{"formula": "amorphous InGaZnO4 generated with a cooling rate of 270 K/ps", "case": "O atom (bonded to 3 In and 1 Zn; 2.46 Å from the defect) at an O vacancy holding one H (charge -1; as H on metal; the missing O was bonded to 1 In, 1 Ga and 2 Zn; nearest metals Zn at 1.7 Å, Zn at 1.8 Å, Ga at 1.8 Å, In at 2.6 Å and Zn at 3.3 Å)", "xc": "LAK on r2SCAN geometries", "remark": "such values missed their lab check; a learned potential made the glass; it may ionize in a larger cell; metals trap two of the electrons, and in HSE06 such forms are almost never as stable as charge +1; the sign means little, as η is near 1", "C_Q (e²qQ/h) of ¹⁷O [MHz]": -2.36}